When lithium niobate-type zinc metagermanate (ion: O, by: vacancy, directions: 3) is calculated with r2SCAN (on a learned potential's structures, which DFT didn't relax again where its forces were small, with any size correction from that potential's own relaxations), the migration barrier for O by vacancies in all three directions is 0.78 eV.
When columbite titanium dioxide is calculated with r2SCAN+rVV10 (on a learned potential's structures, which DFT didn't relax again where its forces were small, with any size correction from that potential's own relaxations) (remark: here with no correction for the supercell's size), the migration barrier for O by vacancies in all three directions is 1.56 eV.
When V2ZnO4 [I41/a] is calculated with r2SCAN+U (on a learned potential's structures, which DFT didn't relax again where its forces were small, with any size correction from that potential's own relaxations) (remark: here with no correction for the supercell's size), the migration barrier for O by vacancies in all three directions is 1.22 eV.
We ran r2SCAN (on a learned potential's structures, which DFT didn't relax again where its forces were small, with any size correction from that potential's own relaxations) on In5Gd3O12 [Ia-3d] (remark: here with no correction for the supercell's size) and found that its migration barrier for O by vacancies in all three directions is 0.46 eV.
We ran r2SCAN+U (on a learned potential's structures, which DFT didn't relax again where its forces were small, with any size correction from that potential's own relaxations) on nickel tellurite (NiTeO3) [Pnma] (ion: O, by: vacancy, directions: 3) (remark: here with no correction for the supercell's size) and found that its migration barrier for O by vacancies in all three directions is 1.48 eV.
When CoBaO2 [P3121] is calculated with r2SCAN+U (on a learned potential's structures, which DFT didn't relax again where its forces were small, with any size correction from that potential's own relaxations), the migration barrier for O by vacancies in all three directions is 0.90 eV.
We ran r2SCAN+rVV10 (on a learned potential's structures, which DFT didn't relax again where its forces were small, with any size correction from that potential's own relaxations) on foordite (tin niobate) and found that its migration barrier for O by vacancies in all three directions is 1.79 eV.
When Ruddlesden-Popper Sr2TiO4 [I4/mmm] is calculated with r2SCAN+rVV10 (on a learned potential's structures, which DFT didn't relax again where its forces were small, with any size correction from that potential's own relaxations), the migration barrier for O by vacancies in all three directions is 1.47 eV.
We ran r2SCAN (on a learned potential's structures, which DFT didn't relax again where its forces were small, with any size correction from that potential's own relaxations) on KTaO3 [Pm-3m] and found that its migration barrier for O by vacancies in all three directions is 0.95 eV.
We ran r2SCAN+U (on a learned potential's structures, which DFT didn't relax again where its forces were small, with any size correction from that potential's own relaxations) on double perovskite barium nickel tungstate and found that its migration barrier for O by vacancies in all three directions is 1.72 eV.
We ran r2SCAN (on a learned potential's structures, which DFT didn't relax again where its forces were small, with any size correction from that potential's own relaxations) on aluminum tantalate (AlTaO4) [I41md] (ion: O, by: vacancy, directions: 3) and found that its migration barrier for O by vacancies in all three directions is 0.77 eV.
We ran r2SCAN+U (on a learned potential's structures, which DFT didn't relax again where its forces were small, with any size correction from that potential's own relaxations) on SrW4O12 [Im-3m] and found that its migration barrier for O by vacancies in all three directions is 0.58 eV.